First-principles data

1. MoO3 (P2/c), wavelength: 193: HSE06 with independent particles, at long wavelengths long-wave refractive index by independent particles on HSE06's bands 2.27, long-wave birefringence by independent particles on HSE06's bands 0.191 [expt.: MoO3 (Pnma): refractive index = 2.3]
2. rhombohedral AlIrSi6 (R-3), wavelength: 193: HSE06 with independent particles, at long wavelengths long-wave refractive index by independent particles on HSE06's bands 4.35, long-wave birefringence by independent particles on HSE06's bands 0.124
3. tetragonal Nd2PbS4 (I-42d), wavelength: 193: HSE06 with independent particles, at long wavelengths long-wave refractive index by independent particles on HSE06's bands 2.83, long-wave birefringence by independent particles on HSE06's bands 0.054
4. monoclinic PdLiF5 (C2/c), wavelength: 193: HSE06 with independent particles, at long wavelengths long-wave refractive index by independent particles on HSE06's bands 1.78, long-wave birefringence by independent particles on HSE06's bands 0.087